pyrochlore Pt2Y2O7 was studied in DFT-r2SCAN, where its static dielectric constant κ equals 14.2.
Within r2SCAN and r2SCAN+rVV10, ScSiTe3 (P-31m, no. 162) is found to have a static dielectric constant κ of 12.7.